First-principles data

transition-state theory with Eckart tunneling on PBE0-D3(BJ)//ωB97X-D3(BJ) gives the gas-phase protolysis Ta((CH3)3CN)(N(CH3)2)3 + H2O2 → Ta((CH3)3CN)(N(CH3)2)2(OOH) + HN(CH3)2 (remark: the same calculation in ωB97M-V missed its lab check on rates; part of the path wasn't followed, so the barrier may be higher; overstated, as the saddle lies below the reactants) a log10 k_HPL at 100 °C (k in cm³/molecule/s) of -10.8, a log10 k_HPL at 200 °C (k in cm³/molecule/s) of -11.7, a log10 k_HPL at 300 °C (k in cm³/molecule/s) of -12.3 and a log10 k_HPL at 400 °C (k in cm³/molecule/s) of -12.6.
binary-encounter-Bethe (BEB) theory on G0W0 levels//ωB97X-D3(BJ) predicts that gaseous W(tBu)F5 (name: (tert-butyl)pentafluorotungsten) (remark: not checked against measurements) has a total ionization cross section at an incident electron energy of 12 eV of 0.141 Å², a total ionization cross section at an incident electron energy of 15 eV of 0.986 Å², a total ionization cross section at an incident electron energy of 20 eV of 4.76 Å², a total ionization cross section at an incident electron energy of 30 eV of 11.5 Å², a total ionization cross section at an incident electron energy of 50 eV of 18.0 Å² and a total ionization cross section at an incident electron energy of 70 eV of 20.3 Å².
binary-encounter-Bethe (BEB) theory on G0W0 levels//ωB97X-D3(BJ) gives gaseous SnOI2 (name: diiodooxotin) (remark: this method missed its lab check) a maximum total electron-impact ionization cross section of 15.9 Å².
r²SCAN gives a substitutional oxygen impurity at the arsenic site neighboring an arsenic antisite on the gallium site in cubic GaAs (charge -1) (remark: such values missed their lab check, which had only other elements; one k-point can split like atoms by about 0.3 eV) a Ga 2p XPS binding energy shift from the pristine host (initial-state approximation, one atom 2.2 Å away from the defect center) of 0.03 eV, an initial-state Ga 2p BE shift vs. the perfect crystal (avg. of 2 atoms, 2.6 Å from defect center) of -0.29 eV, an initial-state Ga 2p BE shift vs. the perfect crystal (avg. of 2 atoms, 4.4 Å from defect center) of -0.37 eV, an initial-state Ga 2p BE shift vs. the perfect crystal (avg. of 2 atoms, 4.5 Å from defect center) of -0.35 eV and a Ga 2p XPS binding energy shift from the pristine host (initial-state approximation, one atom 5.7 Å away from the defect center) of -0.43 eV.